six-layer hexagonal BaRuO₃, Mn atom occupying a Ru lattice site (site 2 of 2), 1 out of 6 / r2SCAN (remark: doubtful: the cells may be in different spin or electronic states, so their differences needn't come from the stated change) / substitution energy E_sub -3.76 eV
(101̄0) trigonal YPd₂ZnGa₂ surface (P3̄m1, trigonal), 11.0 Å slab / HSE06 / calculated VBM–CBM gap 0.00 eV